Computed values

ZrTaSi (space group #74) by PET-OMAD-S (machine-learned potential) => lowest optical phonon at the zone centre (negative if imaginary) 88.59 cm⁻¹
K2Ag2ThS4 (space group C2/m), -1.6% uniaxial strain along [100] by r²SCAN => lowest optical phonon at the zone centre (negative if imaginary) 57.47 cm⁻¹
LiFeTi2O6 (space group R3) by r²SCAN (remark: not the ground state) => lowest optical phonon at the zone centre (negative if imaginary) 208.5 cm⁻¹
PtS (platinum(II) sulfide) (space group #131) by GFN1-xTB (tight binding) (remark: doubtful: it relaxed to a cell whose proportions differ from the given one's by over 8%) => lowest optical phonon at the zone centre (negative if imaginary) 75.97 cm⁻¹